Calculated properties

We ran HSE06 on r2SCAN geometries on the recoil ejection of SiF from the surface of (110)-oriented Si slab terminated with one H per top atom and then given 2.4 F-for-H substitutions per nm² (kick along the outward normal to the group SiF as a whole, which has 3 Si-Si bonds to the surface and whose Si lies 1.31 Å below the highest atom, 1.25 nm² cell at 0 K) (remark: the same calculation in r2SCAN missed its lab check on differences between elements' cohesive energies) and found that its E_removal (neutral SiF to infinite separation, unrelaxed) is 6.64 eV.
When the recoil ejection of O from the surface of pristine Ru(101̄0) after an uptake of 6.5 O atoms nm⁻² (kick along the outward normal to the O atom, which has 3 O-Ru bonds to the surface and is outermost, 0.92 nm² cell at 0 K) is calculated with r²SCAN (remark: this method missed its lab check on differences between elements' cohesive energies), the energy to remove a neutral O atom to infinity without relaxation is 5.50 eV.